Simulation summary

We ran r2SCAN on a (010)-oriented surface of BaPdO<sub>3</sub> in C2/m (thickness t = 5.6 Å) and found that its valence band maximum below the vacuum level is 4.79 eV. When a (11-20)-oriented surface of Hg<sub>2</sub>Zn<sub>3</sub>Se<sub>2</sub>Te<sub>3</sub> in R3m (thickness t = 8.6 Å) is calculated with Stillinger-Weber (force field), the E<sub>surf</sub> is 0.65 J m⁻².